Calculated properties

amorphous Ge47Se31Te22 / r2SCAN+rVV10 (remark: a learned potential made the glass; its conductivities tend to be high) / Cahill-Watson-Pohl minimum thermal conductivity at T = 300 K: 0.33 W/(m K) / Cahill-Pohl lower limit to the thermal conductivity at high T: 0.34 W/(m K) / longitudinal speed of sound: 2.70 km/s / S-wave velocity: 1.50 km/s
amorphous Ge0.5Te0.15S0.35 / r2SCAN+rVV10 (remark: a learned potential made the glass) / harmonic lattice specific heat CV at 500 K: 0.364 kJ/(kg K) / harmonic lattice specific heat CV at 600 K: 0.367 kJ/(kg K)
amorphous Ti–O (33.3 at.% Ti and 66.7 at.% O), substitutional As impurity at the Ti site, average over sites, Fermi level at the valence band maximum, elemental references black arsenic and ω-phase titanium / r²SCAN (remark: the same calculation in HSE06 failed its lab check; a learned potential made the glass) / defect formation energy (q = +1): 4.45 eV / defect formation energy (q = 0): 7.23 eV / defect formation energy (q = -1): 8.98 eV
amorphous Co0.85Nb0.1Zr0.05 / r²SCAN (remark: a learned potential made the glass; some cells are partly ordered) / density: 8.75 g/cm3